We ran r2SCAN+rVV10 on CaC2-type LaC<sub>2</sub> and found that its shear modulus is 40 GPa and its Young's modulus is 105 GPa.
When melilite-type Ca<sub>2</sub>CoSi<sub>2</sub>O<sub>7</sub> is calculated with r2SCAN+U, the shear modulus is 34 GPa and the Young's modulus is 92 GPa.
We ran r2SCAN+rVV10 on Cd4Te3Se (Pmm2) and found that its shear modulus is 14 GPa and its Young's modulus is 37 GPa.
When trirutile Ta<sub>2</sub>VO<sub>6</sub> is calculated with r2SCAN+U, the shear modulus is 93 GPa and the Young's modulus is 243 GPa.